| compound | space group | case | theory | remark | result |
|---|---|---|---|---|---|
| wurtzite GaN | - | oxygen–lithium defect pair (O$_{\mathrm{N}}$–Li$_{\mathrm{Ga}}$), total magnetization (μB): 2 for q = +1, 1 for q = 0 | HISS + one-dimensional multiphonon theory with HSE06 coupling | such values missed their lab check badly, and real capture can be far faster | direct multiphonon capture cross-section at 300 K (hole capture at charge 0) 1.4e-15 cm² |
| clean cubic TaN(100) in a distorted geometry | - | surface Ta atom (bonded to 5 N, and to N of the adsorbate; 0.6 Å below the adsorbate-free surface's top heavy atom) beside intact adsorbed NH3, surface coverage 0.65 nm⁻² | PBEsol ΔSCF on r2SCAN+rVV10 geometries | its lab check passed, but had no case like this; the thin slab distorts; the surface is metastable, as it has a lower form; the slab is probably too thin, so it may be 0.4 eV off; its calibration, in a metal, may not carry over | core-level Ta 4f7/2 binding energy (from the Fermi level, calibrated to one measured line) 23.72 eV |
| gaseous MoOCl(NEtMe) | - | name: chloro(ethylmethylamido)oxomolybdenum | G0W0@ωB97X-D3(BJ)//ωB97X-D3(BJ) | not checked against measurements; a ground state's spin is unsure | binding energy of occupied level 1 (counted from the highest, with levels of like energy grouped) 7.9 eV; binding energy of occupied level 2 (counted from the highest, with levels of like energy grouped) 8.7 eV; binding energy of occupied level 3 (counted from the highest, with levels of like energy grouped) 9.5 eV; binding energy of occupied level 4 (counted from the highest, with levels of like energy grouped) 10.1 eV; binding energy of occupied level 5 (counted from the highest, with levels of like energy grouped) 11.2 eV; binding energy of occupied level 6 (counted from the highest, with levels of like energy grouped) 11.3 eV |
| AlSb | F$\bar{4}$3m, no. 216 | Al-site Ge in the core of the 90° Al-core Shockley partial, Burgers vector 1/6⟨112⟩, line along ⟨110⟩, glide plane (111), core structure: glide set, with the double-period reconstruction, one defect per 17.5 Å of line | r2SCAN meta-GGA | not checked against measurements | transition level above the bulk valence band (+1/0, in the bulk) 0.94 eV; transition level above the bulk valence band (0/-1, in the bulk) 1.29 eV |
| Si-Cl bond cleavage in Si(SiH$_3$)$_3$-Cl (cluster model of halogen-etched Si) by aqueous OH⁻ | - | direct path (no adduct), 1 extra explicit water, 1 M etchant | DLPNO-CCSD(T)/CBS//B3LYP-D4 plus ωB97M-V/SMD solvation | this method missed its lab check; no saddle was found, so a constrained structure stands in for it; with so few waters the separated reactants lie too high, so the etchant seems too reactive | Gibbs energy of the transition state relative to the separated reactants (Si-O forms, Si-Cl breaks and H transfer, 25 °C) 32.9 kJ/mol |
| O loss from CH$_3$C(O)$_2$CHC(CH$_3$)O* to give acac* + O* on Ir(100) | - | acac: acetylacetonate | rev-vdW-DF2 | not checked against measurements | reaction energy (each species adsorbed separately) -0.33 eV |
| amorphous In-Ga-Zn-O (In:Ga:Zn = 4:1:1) | - | O atom (neighbours In at 2.12 Å (which has 6 O), In at 2.16 Å (6 O), In at 2.17 Å (6 O), In at 2.26 Å (5 O)), sample 5, generated by quenching, no defect introduced, smeared by 1 eV, energy axis anchored to the peak position measured for ZnO | r2SCAN with a full core hole | such values missed their lab check; a learned potential made the glass | onset of the O K-edge absorption (where the cross-section reaches 0.25 Mb) 531.71 eV; centroid of the O K-edge absorption (over 528 to 548 eV) 538.08 eV; peak energy of the O K-edge absorption (1st of 2 peaks) 533.2 eV; peak energy of the O K-edge absorption (2nd of 2 peaks) 538.5 eV |
| trimethylsilylated amorphous SiO$_2$ (2.1 OSi(CH3)3 nm⁻², 2.1 OH nm⁻²) | - | etch step (*O)3Si(OH) + HF(g) + H2O(g) → (*O)2SiF(OH) + *OH + H2O(g) (HF breaking the Si-O back bond, with H2O as the proton's relay), four-coordinate Si site, Si-O = 1.60/1.61/1.62/1.65 Å in the initial state, 1.61 Å bond dissociates, 1.45 nm² periodic cell | HSE06-D3(BJ)//r2SCAN+rVV10 with a CCSD(T) cluster correction | not checked against measurements; one patch of a glass that a learned potential made; one site of one small amorphous model; the product is barely a minimum | reaction energy (from the separated reactants to the adsorbed products, before desorption) 0.50 eV |
| the reaction 1/2 [Cu(iPr-amd)]2(g) + 7/6 AlI3(g) → Cu(s) + 7/6 AlI(g) + CH3CH(CH3)NCHCH3(g) + 2/3 CH2CCH2(g) + HCN(g) + 7/3 HI(g) | - | iPr-amd: N,N'-diisopropylacetamidinate | ωB97M-V with measured sublimation enthalpies | this method missed its lab check | reaction enthalpy at 298 K 6.87 eV |
| bare Si(100), with buckled dimers (p(2×2)) | - | one impact of a neutral 25 eV Kr atom, incident along the normal, aimed at a point 0.1 Å from the highest Si atom, on a line that passes 0.10 Å from Si at the top and 1.82 Å from Si 1.4 Å below the top, slab at 0 K | r2SCAN molecular dynamics | one trajectory, not a mean | kinetic energy of the atoms that stay (at the run's end, after 610 fs) 5.07 eV; gain in potential energy (at the run's end, after 610 fs) 8.34 eV; energy carried off by the damping that stands for the surrounding solid (at the run's end, after 610 fs) 9.13 eV |
| amorphous In-Ga-Zn-O (In:Ga:Zn = 2:1:3) | - | O atom (bonded to 2 In and 2 Zn; 3.80 Å from the defect) at an O vacancy (charge +2; the missing O was bonded to 3 In and 1 Zn; nearest metals In at 2.1 Å, In at 2.4 Å, In at 2.7 Å, Zn at 2.8 Å and Zn at 3.4 Å) | LAK on r2SCAN geometries | such values missed their lab check; a learned potential made the glass; includes a lasting rearrangement of the glass | quadrupole coupling C_Q of ¹⁷O -2.54 MHz |
| P substituting for In near the pseudomorphic In$_{0.5}$Ga$_{0.5}$As/InP(001) interface | - | 1.0 Å into the InP from interface 1, at a site bonded to 2 As + 2 P, Fermi level at the VBM of In0.5Ga0.5As, against black P and tetragonal In | HSE06 hybrid DFT | one site in one model; a hybrid's energy for a metal is a doubtful reference; not checked against measurements | formation energy (charge +2) 1.70 eV; formation energy (charge +1) 2.12 eV; formation energy (charge 0) 2.70 eV; formation energy (charge -1) 3.90 eV |
| monoclinic ZrO$_2$ | P2$_1$/c, no. 14 | silicon–hafnium defect pair (Si$_{\mathrm{Zr}}$–Hf$_{\mathrm{Zr}}$), charge 0, atom: Hf with 7 O at 2.04 to 2.27 Å, part of the defect | HSE06 ΔSCF on r2SCAN geometries | such values missed their lab check, which had only other elements; the frozen core may make Hf's shifts 10 to 20% too large | core-level Hf 4f binding-energy shift (relative to Hf on Zr's site at charge 0) -0.07 eV |
| gas-phase silylation ScCp2Cl + SiH4 → Sc(SiH3)CpCl + CpH | - | - | transition-state theory with Eckart tunneling on ωB97M-V//ωB97X-D3(BJ) | not checked against measurements | log10 of the rate constant in cm³ molecule⁻¹ s⁻¹ (100 °C, high-pressure limit) -37.5; log10 of the rate constant in cm³ molecule⁻¹ s⁻¹ (200 °C, high-pressure limit) -31.2; log10 of the rate constant in cm³ molecule⁻¹ s⁻¹ (300 °C, high-pressure limit) -27.7; log10 of the rate constant in cm³ molecule⁻¹ s⁻¹ (400 °C, high-pressure limit) -25.5 |
| Bi segregated to the coincidence interface between Mo(110) and TiN(001) | - | substituting on the most open Mo site, one solute atom per 0.84 nm², matched at 12:10 surface cells, rotated by 26.2°, TiN strained by -1.9% and -4.1% | r2SCAN meta-GGA | not checked against measurements; an idealized interface, with no sites tried inside the TiN | segregation energy from a substitutional site in bulk Mo (negative if bound) -0.99 eV |
| gaseous FeCl(CO)2 | - | name: dicarbonylchloroiron | G0W0@ωB97X-D3(BJ)//ωB97X-D3(BJ) | not checked against measurements; a ground state's spin is unsure | binding energy of occupied level 19 (counted from the highest, with levels of like energy grouped) 23.3 eV; binding energy of occupied level 20 (counted from the highest, with levels of like energy grouped) 36.1 eV |
| a 4-atom Pd cluster on monolayer 1T-PtSe2 | - | lowest form found, unreacted with the surface | rev-vdW-DF2 | the same calculation in r2SCAN+rVV10 missed its lab check | binding energy per atom against isolated adatoms (positive if bound) 0.27 eV; energy per atom relative to the bulk metal 1.29 eV; binding energy per atom against free atoms (positive if bound) 2.73 eV |
| the aqueous conversion of [Ge(C2H2O3)(OH)3]⁻ (trigonal bipyramidal, singlet, ligand bound by 1 alcohol O and 1 carboxyl O) to [Ge(C2H3O3)(OH)4]⁻ (trigonal bipyramidal, singlet, ligand bound by 1 carboxyl O, protonated at alcohol O) | - | balanced by liquid water; ligand, in any protonation state: glycolate | PBE0-D3(BJ)/SMD//B3LYP-D4 with no outer waters | not checked against measurements | standard Gibbs energy change at 25 °C 27.7 kJ/mol |
| amorphous In-Ga-Zn-O (In:Ga:Zn = 2:1:2) | - | Zn atom (bonded to 4 O; 3.43 Å from the defect) at an O vacancy (charge 0; the missing O was bonded to 1 In, 1 Ga and 1 Zn; nearest metals Ga at 1.6 Å, In at 1.6 Å, Zn at 2.0 Å, In at 3.3 Å and Zn at 3.4 Å) | r2SCAN meta-GGA | not checked against measurements; a learned potential made the glass; with the core hole its sign may differ | initial-state Zn 1s binding-energy shift (relative to its element's mean in the defect-free film) 0.21 eV; initial-state Zn 1s binding-energy shift (relative to the same atom without the defect) 0.00 eV |
| Hf$_2$Si$_2$O$_5$N$_2$ with an amorphous structure | - | reaction Si-O + NH3 → Si-NH2 + H-O of one molecule with one Si-O bond, at one Si–O bond, 1.61 Å long, picked to give a low transition state, the attacked Si bound to 3 O and 1 N and the leaving O bound to 1 Si and 1 Hf at 166° to the bond | r2SCAN on r2SCAN+rVV10 geometries | not checked against measurements; a learned potential made the glass; other bonds change too; the search is unsure in glasses with a metal | energy of the molecule beside the bond before it reacts (relative to the free gas and the empty glass) -0.39 eV |
| amorphous In-Ga-Zn-O (In:Ga:Zn = 5:1:3) | - | In atom (bonded to 5 O and 1 H; to 6 O without the defect; 2.24 Å from the defect) at an O vacancy holding one H (charge +1; as H on metal; the missing O was bonded to 3 In and 1 Zn; nearest metals Zn at 1.9 Å, In at 2.1 Å, In at 2.2 Å, In at 2.8 Å and Zn at 3.0 Å) | HSE06 on r2SCAN geometries | such values missed their lab check, which had only other elements; a learned potential made the glass | quadrupole coupling C_Q of ¹¹⁵In 167 MHz |
| Ta(CH$_3$)$_3$Cl$_2$(ads) → Ta(CH$_3$)$_2$Cl$_2$(ads) + CH$_3$(ads) on Al$_3$Ta(110) (Al termination, Ta precoverage 17.9 nm⁻²) | - | 1.4 nm² surface supercell | harmonic transition-state theory on optB88-vdW//rev-vdW-DF2 | the same calculation in rev-vdW-DF2 missed its lab check on clean surfaces' barriers; it may split as it lands; may be too fast, as any rise to the separated fragments isn't counted; DFT didn't follow the whole path; further bonds break past the saddle | log10 of the forward rate constant in s⁻¹ (200 °C) 8.8; log10 of the forward rate constant in s⁻¹ (300 °C) 9.5; log10 of the forward rate constant in s⁻¹ (400 °C) 9.9 |
| α-Al$_2$O$_3$ | - | hafnium–hafnium defect pair (Hf$_{\mathrm{Al}}$–Hf$_{\mathrm{Al}}$), charge 0, spin 1, about Ci symmetry, nucleus: O with 3 Al at 1.83 to 1.98 Å and 1 Hf at 2.08 Å, 2.08 Å from the atom with the most spin, mean of 2 alike | HSE06 hybrid DFT | the ground state is unsure | isotropic ¹⁷O hyperfine coupling a -3.48 MHz; axial ¹⁷O hyperfine coupling b (A∥ = a + 2b) -1.06 MHz; net spin on the atom (in its Voronoi cell) 0.039 electrons; net s spin on the atom (in its PAW sphere) 0.001 electrons; net p spin on the atom (in its PAW sphere) 0.011 electrons |
| amorphous Ta2O5 with 4.7 OH per nm² | - | S atom (bonded to H and C, and to Ta of the surface) of intact adsorbed EtSH, coverage 0.79 per nm² | r2SCAN+rVV10 | one small patch, and a learned potential made the glass; the surface is metastable, as it has a lower form | bond length S-H 1.34 Å; bond length S-C 1.83 Å; bond length S-Ta (to the surface) 2.86 Å; height above the adsorbate-free surface's top heavy atom -1.3 Å |
| cyclo[C(CCH2)CHCHCHCH] adsorbed on Ni-terminated δ-Ni2Si(100) (axes b < a < c) precovered with 15.3 Si per nm² | - | 1.05 nm² cell | optB88-vdW//rev-vdW-DF2 | the same calculation in rev-vdW-DF2 missed its lab check on clean surfaces; the surface itself rearranges | adsorption energy (negative if bound) -2.32 eV; change in adsorption energy from the clean surface (positive if weaker) 0.48 eV |
| porous OSG low-k dielectric (SiCOH) with Si:CH3 = 3:2 (represented by Si$_{27}$C$_{18}$O$_{45}$H$_{54}$) | - | reaction Si-CH3 + H2S → Si-SH + CH4 of one molecule with one Si-CH3 bond, attack on Si bonded to 3 O and 1 C, cleaving one 1.84 Å bond to C that carries 3 H and 1 Si, at 109°, 111° and 113° to that bond, site chosen for low product energy | r2SCAN+rVV10 | the glass is a bond-switching model | zero-point correction to the energy of the molecule beside the bond before it reacts (relative to the free gas and the empty glass) 0.05 eV; zero-point correction to the transition-state energy (relative to the free gas and the empty glass) 0.00 eV; zero-point correction to the reaction energy (from the free gas and the empty glass, with the by-product removed to the gas) 0.07 eV |
| gaseous Zr(SH) | - | name: (sulfanyl)zirconium | G0W0@ωB97X-D3(BJ)//ωB97X-D3(BJ) | not checked against measurements; a ground state's spin is unsure | binding energy of occupied level 7 (counted from the highest, with levels of like energy grouped) 21.1 eV; binding energy of occupied level 8 (counted from the highest, with levels of like energy grouped) 35.2 eV; binding energy of occupied level 9 (counted from the highest, with levels of like energy grouped) 36.7 eV |
| breaking of the Si-N bond by HF$_2$⁻(aq) in SiN_x modeled as the cluster Si(OH)$_3$-NHSiH$_3$ | - | etchant at 1 mol/L, no additional explicit waters, associative path | PBE0-D3(BJ)/SMD//B3LYP-D4 | this method missed its lab check; with so few waters the barrier may be far off; ωB97M-V's Si-N barriers are far below those from measured etch rates | Gibbs energy barrier at 25 °C (largest rise from the reactants or any minimum reached first) 47.2 kJ/mol; log10 of the Eyring rate per bond in s⁻¹ (25 °C, 1 mol/L of etchant) 4.5 |
| amorphous oxide of Ga and Zn in the atomic ratio 5:1 | - | O atom (bonded to 3 Ga and 1 Zn; to 2 Ga and 2 Zn without the defect; 3.39 Å from the defect) at interstitial H (charge +1; as a hydroxyl; nearest metals Ga at 2.4 Å, Ga at 2.4 Å, Ga at 2.5 Å, Ga at 2.9 Å and Zn at 3.1 Å) | HSE06 on r2SCAN geometries | such values missed their lab check; a learned potential made the glass | quadrupole coupling C_Q of ¹⁷O -3.62 MHz |
| dissociation of adsorbed N$_2$O into adsorbed N$_2$ and O on N(CH$_3$)$_2$-precovered Mo(110) (4.5 N(CH$_3$)$_2$ per nm²) | - | 1.12 nm² surface supercell | harmonic transition-state theory on optB88-vdW//rev-vdW-DF2 | the same calculation in rev-vdW-DF2 missed its lab check on clean surfaces' barriers; the barrier may be far too high, as the path may not begin at the reactant's lowest pose; the barrier may be far too high, as the top wasn't joined to the reactant; any barrier to entering the layer is left out; no saddle, as the path falls straight to the products | log10 of the reaction probability per collision from the gas (300 °C, if the layer doesn't block it) 0.0 |
| single hydrogen atom on the (111) face of palladium | - | - | DFT (PBEsol) | - | distance to the nearest Pd atom (at the easiest hop's saddle) 1.70 Å; height above the clean surface's outermost atom (at the easiest hop's saddle) 1.01 Å; Bader charge (at the easiest hop's saddle) -0.03 e; magnitude of its Hirshfeld spin moment (at the easiest hop's saddle) 0.00 μB |
| gas-phase ion-pair formation e⁻ + HfCl3(NMe2) → HfCl3⁻ + NMe2⁺ (rearranged) + e⁻ | - | - | B2GP-PLYP-D3(BJ)//ωB97X-D3(BJ) | not checked against measurements | thermochemical threshold energy at 0 K 8.73 eV |